DFT results

At the r2SCAN level, BaRh2P2 in I4/mmm shows an electrons part of thermal expansion of 0.5 ppm/K.